Task: estimate the LDA result for SnSi₂CGe₂ (space group Imm2, #44).
Answer: average volume per atom 18.3 A^3/atom

Q: What does r2SCAN give for the (112̄0) face of ordered InAs₀.₅Sb₀.₅ (space group P3m1, #156) (film thickness 4.4 Å)?
A: The EA is 3.55 eV.

Q: What does PBE give for a sheet of InGaSeTe (remark: doubtful)?
A: The ionization potential (IP) is 5.40 eV.

Experiment gives AlN (phase not stated) a band gap of 6.2 eV (298 K, second group's measurement, ±0.1 eV, optical absorption).
Task: estimate the HSE06@PBE result for rock salt AlN.
Answer: calculated VBM–CBM gap 5.95 eV

Task: estimate the PBEsol result for Cl_P (next to 4 Mo and 2 Ti) in MoTiP₂ (space group Imm2, #44) (sublattice concentration 1/18).
Answer: average DOS within approximately ±0.4 eV of the Fermi level 0.339 states/eV per atom

Q: What does PBEsol give for Hf3CrN4 (space group P4/mmm)?
A: The calculated VBM–CBM gap is 0.00 eV.

Task: estimate the PET-OMat-S (machine-learned potential) result for Al₃GaIn₂Sb₂As₄ (space group Cm, #8).
Answer: E_f -0.27 eV atom⁻¹

Task: estimate the PBEsol result for the (101̄0) face of Hf₂S (space group P6₃/mmc, #194) (film thickness 8.7 Å).
Answer: E_surf 2.25 J/m²

Task: estimate the PBE0@PBE result for K₃P (space group P6₃/mmc, #194).
Answer: calculated VBM–CBM gap 1.69 eV

Q: What does SevenNet-l3i5 (machine-learned potential) give for Al₂Ga₂GeO₈ (space group C2/m, #12)?
A: The E_f is -2.26 eV atom⁻¹.

Task: estimate the PBEsol result for the (110) surface of Cr3MnGaAl (space group P4mm) (4.1 Å film) (remark: doubtful).
Answer: average nearest-neighbor distance ⟨d_NN⟩ 2.271 Å, separation of the film's two opposite outermost atomic planes 2.832 Å and shortest interatomic contact 2.085 Å

Task: estimate the revPBE+D3(BJ) result for A7 Sb (remark: doubtful).
Answer: average DOS within approximately ±0.2 eV of the Fermi level 0.060 states/eV per atom